Simulation summary

Within HSE06, a Li-on-Al substitution neighboring a Ti-on-Al substitution in wurtzite aluminum nitride in P6_3mc (charge -2, spin 1/2, about Cs symmetry, nucleus: Ti with 4 N at 1.86 to 2.16 Å, part of the defect and with the most spin) (remark: transition-metal guests' couplings missed their lab check; the orbital term is left out, and may be large) is found to have an axial ⁴⁷Ti hyperfine coupling b (A∥ = a + 2b) of 15.9 MHz. A Ga-on-Si substitution neighboring a Ga-on-Si substitution in alpha-quartz silica in P3_221 (charge -1, spin 1/2, about C1 symmetry, nucleus: O with 2 Ga at 1.90 to 1.92 Å, with the most spin) was studied in DD-PBE0 on HSE06 geometries, where its isotropic ¹⁷O hyperfine coupling a equals -61.3 MHz, its axial ¹⁷O hyperfine coupling b (A∥ = a + 2b) equals -140 MHz, its quadrupole coupling eQVzz/h of ¹⁷O equals -15.4 MHz and its net spin on the atom (in its Voronoi cell) equals 0.975 electrons.